DFT results

formula & space group & case & method & remark & result \\
\hline
HgUO4 (mercury uranium oxide) & Cmmm & - & r2SCAN meta-GGA & - & volume per atom 16 Å^3/atom \\
K2TeS2 & Cmc21 & - & r2SCAN meta-GGA & - & ion-clamped dielectric constant 5.73 \\
PbSnI4 & P21/m & - & r2SCAN, averaged at 300 K & - & ⟨mh*⟩ 0.65 m₀ \\
NHF6 & I-4m2 & - & HSE06 hybrid DFT & - & calculated minimum direct energy gap 5.69 eV \\
DySI & Pmmn & - & r2SCAN+D4 & - & volume per atom 35 Å^3/atom \\
tungsten oxytribromide (WOBr3) & P42/mnm & - & r2SCAN meta-GGA & - & ion-clamped dielectric constant 5.69; lowest optical phonon frequency -41 cm-1; maximum phonon frequency ω_max at Γ (with NAC) 741 cm-1; highest principal index of refraction 2.75; max. principal BEC of W 11.81 e \\
RbMo2SbO8 & P2/c & - & r2SCAN meta-GGA & - & ρ 4.39 g/cc; decomposition energy ΔEd (compound minus competing phases) 30 meV per atom; energy of cohesion 5.11 eV/atom \\
ScMo6S8 & R-3 & - & r2SCAN+rVV10 & - & ρ 5.55 g/cc; decomposition energy ΔEd (compound minus competing phases) 21 meV per atom; energy of cohesion 5.32 eV/atom; density of states at the Fermi level 0.31 per eV per atom \\
Bi2InS4 (bismuth indium sulfide) & R-3m & - & r2SCAN meta-GGA & - & calculated bandgap 0.0 eV \\
Ca4P2I & R-3m & - & r2SCAN meta-GGA & - & net spin moment 0.0 μB/atom \\
SrPd2Si2 & I4/mmm & - & r2SCAN meta-GGA & - & decomposition energy ΔEd (compound minus competing phases) -12 meV per atom; density of states at the Fermi level 0.54 per eV per atom \\
KPd2Se3 (potassium palladium selenide) & P-3m1 & - & an independent-particle absorption spectrum (r2SCAN, shifted to HSE06's gap) & by direct transitions alone, 0.16 eV above the indirect gap & photon energy at which the absorption coefficient reaches 1 μm⁻¹ 1.34 eV \\
KLi2Cu3P2 (potassium lithium copper phosphide) & R-3m & - & r2SCAN meta-GGA & - & volume per atom 18 Å^3/atom \\
Pd-Cd compound PdCd3 & I4/mmm & - & r2SCAN meta-GGA & - & volume per atom 19 Å^3/atom \\
YInSb2O8 & P2 & - & r2SCAN meta-GGA & - & volume per atom 12 Å^3/atom \\
NaCu4S4 (sodium copper sulfide) & P-3m1 & wavelength: 633, thickness: 10 & r2SCAN+rVV10, for the best-conducting or the mean polarisation & - & energy of the first plasmon for the polarisation of highest conductivity or averaged over polarisations 1.52 eV \\
PtGeS & Pmn21 & - & r2SCAN meta-GGA & - & ion-clamped dielectric constant 15.89; lowest optical phonon frequency 98 cm-1; maximum phonon frequency ω_max at Γ (with NAC) 363 cm-1; highest principal index of refraction 4.08; average Born effective charge of Pt -1.98 e \\
LiH & Fm-3m & - & vdW-DF-cx & - & net spin moment 0.0 μB/atom \\
NbOBr2 & P2 & - & r2SCAN+D4 & - & net spin moment 0.0 μB/atom \\
Zr-Al-Pb compound Zr5AlPb3 & P63/mcm & - & PBEsol, quasi-harmonic to first order & - & DFT-PBEsol average linear TEC in the range 300–1000 K 10.2 ppm/K; average linear thermal expansion coefficient at 300 K (PBEsol) 9.7 ppm/K; PBEsol Grüneisen parameter γ at 300 K 1.69; (∂P/∂T)_V at 300 K from PBEsol 3.12 MPa/K \\
Zr3C2 (zirconium carbide) & C2/c & - & r2SCAN meta-GGA & - & net spin moment 0.0 μB/atom \\
Ba2Ca7B18S36 & P-3 & - & r2SCAN meta-GGA & - & formation energy -1.1 eV/atom \\
Be4SbI5 & Pmm2 & - & HSE06 hybrid DFT & - & calculated minimum direct energy gap 2.30 eV \\
antiperovskite Fe3PdN & - & - & r2SCAN meta-GGA & - & spin polarisation P of the electric current -31 %; smallest principal plasma frequency 3.47 eV; maximum plasma frequency over all directions 3.47 eV; electron mean free path–resistivity product λρ_0 12.5 10⁻¹⁶ Ω m²; resistivity–mean free path product along the most favorable axis 12.5 10⁻¹⁶ Ω m²; resistivity times electron mean free path along the axis where the product is largest 12.5 10⁻¹⁶ Ω m² \\